First-principles data

MgY2Ni4Si3 in P-4m2, No. 115 | DFT-r2SCAN | formation enthalpy: -0.72 eV per atom
SrCuNi2F8 in Cmmm, No. 65 | MACE-MPA-0 (machine-learned potential) | G_Hill: 26.78 GPa | isotropic Young's modulus in the Voigt–Reuss–Hill (VRH) scheme: 70.49 GPa | Voigt-Reuss-Hill Poisson ratio ν_VRH: 0.316 | polycrystalline P-wave velocity: 4.874 km s⁻¹ | aggregate shear-wave velocity V_S: 2.528 km s⁻¹ | Debye temperature from elastic wave velocities: 350.5 K
TaMo3Se8 in P-6m2, No. 187, -0.8% biaxial strain in the (0001) plane | r2SCAN+rVV10 | electronic DOS in a window of about ±0.4 eV centered on the Fermi energy: 0.205 states/eV per atom
Ta8In in I4/mmm, No. 139 | DFT-PBEsol | V/N: 18.0 Å³ per atom